Simulation summary

formula & space group & system & method & remark & substitution energy [eV] \\
\hline
CoI2O6 & P21 & N substituting for O (site 1 of 6), 1 in 24 & r2SCAN meta-GGA & - & 3.89 \\
Cu3NbS3Se & R3m, No. 160 & Co_Cu defect, 1 in 12 & DFT-LDA & doubtful: it includes the strain energy of another functional's geometry & 0.84 \\
Pt3S2Se2Te2 & P3m1, No. 156 & N_S defect (site 2 of 2), 1 in 8 & HSE06+D3(BJ) & doubtful: it includes the strain energy of another functional's geometry & 3.75 \\
GaAlAsSb & R3m, No. 160 & Mg_Ga defect (next to 4 As), 1 in 8 & r²SCAN-L & doubtful: it includes the strain energy of another functional's geometry & -0.18 \\
Tl4PbTe3 & I4/mcm, No. 140 & Br_Te defect (8-fold site), 1 in 12 & BLYP & doubtful: it includes the strain energy of another functional's geometry & -0.45 \\
NbMo3Al2C2 & P3m1 & Ge substituting for Al (next to 6 Al, 3 Mo and 3 Nb), 1 in 8 & PET-MAD-S 1.6 (machine-learned potential) & - & 0.18 \\
TaMo3Ge4Si4 & Pm, No. 6 & Al_Si defect (next to 3 Ge, 3 Mo, 2 Si and 2 Ta), 1 in 8 & optPBE-vdW & doubtful: it includes the strain energy of another functional's geometry & 0.43 \\
CuAl2-type Fe2B & - & C_B defect, 1 in 8 & MACE-MPA-0 (machine-learned potential) & - & 1.83 \\
MgLa2CoC & P4/mmm, No. 123 & P_C defect, 1 in 6 & BEEF-vdW & doubtful: it includes the strain energy of another functional's geometry & -1.61 \\
CrSeBr & - & S_Se defect in a sheet, 1 in 12 & HSE06 hybrid DFT & - & -0.26 \\
Ga2SnBi2 & I4/mmm & Pb substituting for Sn, 1 in 5 & MACE-MPA-0 (machine-learned potential) & - & -0.23 \\
YSc4AlN6 & Pmmm, No. 47 & In_Sc defect (site 1 of 2), 1 in 8 & DFT (PBEsol) & - & 4.45 \\
Ba5V5O14 & P-3m1, No. 164 & Bi_V defect (site 2 of 3), 1 in 5 & AM05 & doubtful: it includes the strain energy of another functional's geometry & 3.61 \\
Ru2Al3 & I4/mmm, No. 139 & Mn_Al defect (next to 6 Al and 8 Ru), 1 in 15 & HSE06 hybrid DFT & - & 1.45 \\
TiCoSi & P-62m & Fe substituting for Co, 1 in 9 & r2SCAN meta-GGA & - & 0.52 \\
In2SnTeO8 & Cmmm, No. 65 & Sb_Sn defect, 1 in 4 & r²SCAN+rVV10 & - & 1.32 \\